Calculated properties

r²SCAN gives ZrTaCSn [P63mc, No. 186] (remark: doubtful) a total energy with respect to the P-3m1-ordered phase of 0.071 meV atom⁻¹. BEEF-vdW gives intermetallic RuCo3Ag [R3m, No. 160] a magnetic moment per atom of 1.0 Bohr magnetons per atom. rVV10 gives C4H12Br4FeP [F-43m, No. 216] (+2% biaxial strain in the (001) plane, other dimensions held) a frequency of the lowest Γ-point optical mode (negative values denote imaginary frequencies) of 37.88 cm⁻¹. DD-RSH-CAM gives Zn4SSe3 [Pmn21] a calculated direct band gap of 3.124 eV. PBEsol+DMFT predicts that ordered Zr2.5Ti1.5CoAg3 [I4mm, No. 107] (at 5 GPa) has a largest long-lived d-shell local moment in the paramagnetic state of 0.384 μ_B, a largest instantaneous d-shell moment m_inst of 1.713 μ_B and a mass enhancement factor of 1.257. SevenNet-l3i5 (machine-learned potential) gives intermetallic Ti3Fe4Sn [P4/mmm, No. 123] (remark: without LO-TO splitting) a maximum zone-center phonon frequency (no LO-TO splitting) of 311 cm⁻¹. SevenNet-0 (machine-learned potential) predicts that BaHTeI [P63mc] has a bulk elastic modulus of 11 GPa. r²SCAN gives Sr2RhCdN [P4/mmm] (-1% uniaxial strain along [001]) a lattice parameter along the a axis of 5.485 angstrom, a unit-cell parameter c of 3.787 angstrom, a theoretical density of 5.895 g cm⁻³, a mean nearest-neighbour (NN) spacing of 2.521 angstrom, a shortest Rh nearest-neighbour distance of 1.894 angstrom and a first-shell Rh bond distance (max.) of 1.894 angstrom.